We ran drift-diffusion with the PBEsol/HSE06 barrier on the WC gate on 2.6 nm HfO2 with a 0.5 nm SiO2 interfacial layer and 2 C in the oxygen plane and found that its threshold voltage (Vt) is 0.265 V and its areal carrier density in the channel is 6.80 10¹²/cm².
When TiC gate on 2.1 nm HfO2 over a 0.5 nm SiO2 interlayer (3 O-plane and 4 contact-plane sites vacant, 4 N incorporated in the second plane) is calculated with our DFT code (PBE), the threshold voltage (Vt) is -0.0525 V, the log10 of the gate leakage current density is -2.51 A/cm², the areal carrier density in the channel is 13.7 10¹²/cm², the WF_eff is 4.15 eV and the work of separation per unit area is 10.1 J m⁻².
We ran drift-diffusion with the PBEsol barrier (HSE06 oxide band edges) on the TiN gate on 1.8 nm HfO2 with a 0.74 nm SiO2 interfacial layer and 1 N in the oxygen plane and found that its threshold voltage (Vt) is -0.272 V and its areal carrier density in the channel is 15.3 10¹²/cm².
We ran drift-diffusion with the PBEsol/HSE06 barrier on the HfN gate on 2.2 nm HfO2 with a 0.5 nm SiO2 interfacial layer and an oxygen plane incorporating 1 C and 2 N and found that its threshold voltage (Vt) is -0.0250 V and its areal carrier density in the channel is 12.9 10¹²/cm².
When the TaC gate on 1.2 nm HfO2 with a 0.4 nm SiO2 interfacial layer and an oxygen plane incorporating 2 C and 1 N is calculated with our DFT code (LDA), the threshold voltage (Vt) is 0.468 V, the areal carrier density in the channel is 5.31 10¹²/cm², the WF_eff is 4.65 eV and the work of separation per unit area is 8.92 J m⁻².
When the MoC/HfO2/SiO2 heterostructure (t_HfO2 = 2.8 nm, t_SiO2 = 0.7 nm) whose cap, oxygen and contact planes respectively contain 1 Al, 3 vacant site(s) and 4 vacant site(s) is calculated with VASP (PBE), the threshold voltage (Vt) is 0.667 V, the log10 of the gate leakage current density is -11.1 A/cm², the areal carrier density in the channel is 0.467 10¹²/cm² and the WF_eff is 4.89 eV.
We ran drift-diffusion with the PBEsol barrier (HSE06 oxide band edges) on NbN on 1.4 nm HfO2 and 0.8 nm SiO2, oxygen plane with 1 C and 2 N, contact plane with 3 Hf and 1 Y, second plane with 4 C and found that its threshold voltage (Vt) is -0.117 V.
When ZrN on 1.8 nm HfO2 and 0.82 nm SiO2, cap plane with 1 Al and 1 Y is calculated with drift-diffusion with the PBEsol barrier (HSE06 oxide band edges), the threshold voltage (Vt) is -0.801 V and the areal carrier density in the channel is 22.8 10¹²/cm².